Q: What does hybrid DFT (HSE06) give for Ag2La2ON3 (space group Pm)?
A: The formation energy per atom is -0.40 eV/atom.

Q: What does DFT-PBEsol give for Au<sub>3</sub>NbTe<sub>4</sub> (space group P-43m)?
A: The formation energy per atom is -0.22 eV/atom.

Task: estimate the r2SCAN+rVV10 result for Au<sub>2</sub>Ti (space group I4/mmm).
Answer: formation energy per atom -0.49 eV/atom

Task: estimate the MACE-MPA-0 (machine-learned potential) result for Ga<sub>2</sub>GeO<sub>4</sub> (space group Ama2).
Answer: formation energy per atom -1.78 eV/atom

Q: What does MACE-MPA-0 (machine-learned potential) give for AgScZr<sub>2</sub> (space group P4mm)?
A: The formation energy per atom is -0.11 eV/atom.

Task: estimate the DFT (r2SCAN) result for YSc6GaN8 (space group Cmmm).
Answer: formation energy per atom -1.86 eV/atom

Task: estimate the DFT-PBEsol result for CoW (space group Pmma).
Answer: formation energy per atom 0.02 eV/atom

Task: estimate the PET-MAD-S 1.6 (machine-learned potential) result for C<sub>2</sub>GeTa<sub>2</sub>Zr<sub>5</sub> (space group I4/mmm).
Answer: formation energy per atom -0.07 eV/atom